- ordered Sr0.5Ca0.5TiO3 [I-42m]: r2SCAN (remark: doubtful) hole eff. mass (directional harmonic avg.) 1.765 mₑ
- ordered Ga0.5Al0.5Te0.375Se0.125S0.5 [P3m1], uniaxially strained by -4.5% along [11-20]: HSE06+D3 calculated smallest direct gap 1.090 eV, strain energy 16.25 meV/atom, stress along the uniaxial loading direction (positive for tension) -4.457 GPa
- Pb3Sb2O8 [C2/m], -1.5% equibiaxial strain in (001): LDA m_e* 0.38 mₑ
- Sc2TiC3 [P-3m1]: MACE-MPA-0 (machine-learned potential) formation enthalpy -0.5 eV per atom
- IrAg7 [Fm-3m]: PBEsol atomic volume 16 Å³/atom
- CSi7 [P-4m2], uniaxially strained by +1.5% along [110]: PBEsol density of states within about 0.2 eV of the Fermi energy 0.058 states/eV per atom, strain energy 1.654 meV/atom, stress along the uniaxial loading direction (positive for tension) 2.079 GPa
- molybdenum trichloride [Pm-3m], at 1 GPa: r2SCAN n(193 nm) 1.706
- YTiNO2 [I212121]: MACE-MPA-0 (machine-learned potential) formation enthalpy -2.8 eV per atom